Simulation summary

Formula	Space group	Functional	Result
Ag1 F8 In1 Zr1	C2/c	HSE06	volume 14.3 Å³/atom
La5 O36 Sb6 Ti6 Y1	C2	HSE06	net moment 0.00 μB/atom